Calculated properties

crystal; theory; result
GaN (3C polytype, 8 µm layer, dopant conc. 2E+15 cm⁻³); VASP (mBJ); "electrical breakdown voltage 1350 V; electron drift velocity v_d at breakdown 1.04 10⁷ cm/s"
14-µm-thick diamond-cubic carbon drift layer doped at 2×10¹⁵ cm⁻³; Quantum ESPRESSO (PBE); "electrical breakdown voltage 2780 V; electron drift velocity v_d at breakdown 1.72 10⁷ cm/s"
SiC (3C polytype, 20 µm layer, dopant conc. 4E+15 cm⁻³); Quantum ESPRESSO (PBE); "electrical breakdown voltage 690 V; maximum field strength at breakdown 0.982 MV/cm; E-field for an electron avalanche coefficient of 10⁴ cm⁻¹ 1.01 MV/cm"
0.6-micron-thick AlAs with 2E15/cm³ doping; diode avalanche simulation with ionisation coefficients from HSE06-matched PBE bands and PBE phonons; electrical breakdown voltage 30.3 V
10 µm thick 2H-Al3GaN4 layer with a doping concentration of 2 × 10¹⁵ cm⁻³; PBE bands corrected to HSE06 with PBE electron-phonon scattering, in energy-diffusion and device equations; "electrical breakdown voltage 4570 V; maximum field strength at breakdown 4.78 MV/cm"
10 µm thick 2H-BP layer with a doping concentration of 2 × 10¹⁵ cm⁻³; PBE bands corrected to HSE06 with PBE electron-phonon scattering, in energy-diffusion and device equations; "electrical breakdown voltage 666 V; maximum field strength at breakdown 0.867 MV/cm"
0.5-micron-thick InP with 1E15/cm³ doping; VASP (PBE); "electrical breakdown voltage 20.6 V; common logarithm of the tunnelling current at the onset of breakdown 2.29 A/cm²; electron drift velocity v_d at breakdown 0.615 10⁷ cm/s"
0.7 µm of GaP, doped to 1e15 cm⁻³; VASP (PBE); "electrical breakdown voltage 30.4 V; electron drift velocity v_d at breakdown 0.726 10⁷ cm/s; field required for a hole-initiated impact ionization coefficient of 10⁴/cm 0.376 MV/cm"